Task: estimate the HSEsol result for a (110)-oriented ordered AgCl$_{0.5}$Br$_{0.5}$ surface (I-42d) (4.2 Å thick).
Answer: calculated smallest valence-to-conduction band gap at the same k-point 3.493 eV